[SevenNet-l3i5 (machine-learned potential)] CaRhNiSi2 in I-4m2, -1.2% uniaxial strain along [110] (remark: without LO-TO splitting): highest zone-center phonon = 350 cm-1
[DFT (LDA)] T′-La2CuO4 in I4/mmm, -0.75% biaxial strain in the (100) plane: density of states within about 0.2 eV of the Fermi level = 0.199 states/eV per atom, energy relative to the unstrained cell = 1.084 meV/atom, mean in-plane stress, positive in tension = -1.700 GPa